Simulation summary

When the Bi<sub>2</sub>Ru(1 0 1) surface (Pnnm, orthorhombic) is calculated with r2SCAN+rVV10, the surface energy is 1.1 J m⁻². We ran HSE06 on Na<sub>2</sub>BH<sub>4</sub>Cl (I4<sub>1</sub>/a, tetragonal) and found that its calculated bandgap energy is 7.5 eV. When Fe10Si3Te3 (P21/m) is calculated with a learned potential, on slabs that it relaxed and DFT didn't, the average surface energy of the equilibrium crystal shape from slabs relaxed with a machine-learned potential rather than DFT is 0.73 J m⁻², the Wulff area fraction of the main facet family from slabs relaxed with a machine-learning potential but not with DFT is 34 %, the equilibrium morphology flatness from MLFF-optimised slabs without DFT re-optimisation is 1.36, the elongation of the Wulff polyhedron based on surface slabs relaxed by a machine-learned force field instead of DFT is 1.78 and the Wulff particle sphericity Ψ (surface slabs relaxed by a machine-learning force field, not DFT) is 0.84. When Mn<sub>4</sub>Ho<sub>8</sub>Ba<sub>5</sub>O<sub>21</sub> (I4/m, tetragonal) is calculated with r2SCAN+U, the mass per unit volume is 7.80 g/cm³ and the energy relative to the most stable decomposition products is -6 meV atom⁻¹. We ran r²SCAN on La<sub>3</sub>Ba<sub>2</sub>As<sub>2</sub>S<sub>3</sub> (I4/mmm, tetragonal) and found that its net spin moment is 0.0 μ_B/atom. When AcNi2B2C (I4/mmm) is calculated with r²SCAN, the modulus of elasticity in shear is 69 GPa and the elastic modulus is 182 GPa. We ran r²SCAN on AlGaLi<sub>2</sub>Si<sub>4</sub>As<sub>8</sub> (P-4, tetragonal) and found that its atomic volume is 22 Å³ per atom. We ran the study of a defect in HSE06 (with r2SCAN's lattice and size correction) on v<sub>O</sub> in NbK<sub>2</sub>SbO<sub>6</sub> (Fm-3m, cubic) and found that its HSE06 donor ionization energy is 1.82 eV, its defect acceptor ionization energy E<sub>A</sub> − E<sub>V</sub> calculated with HSE06 is 3.61 eV and its ΔE between deepest V<sub>anion</sub> level and nearest band edge (HSE06) is 1.82 eV. We ran r2SCAN+rVV10 on MoK<sub>2</sub>TeF<sub>12</sub> (P1, triclinic) and found that its atomic volume is 15 Å³ per atom. We ran r2SCAN+rVV10 on B<sub>2</sub>O<sub>3</sub> (R-3, rhombohedral) and found that its exfoliation energy is 19.1 meV/Å². We ran HSE06 on W<sub>3</sub>Zn<sub>3</sub>O<sub>8</sub> (P6<sub>3</sub>mc, hexagonal) and found that its calculated bandgap energy is 1.9 eV. We ran r²SCAN on the VZn<sub>13</sub>O<sub>14</sub>(12-30) surface (P3, trigonal) and found that its non-dissociative NH<sub>3</sub> adsorption energy with the r2SCAN functional is -1.36 eV.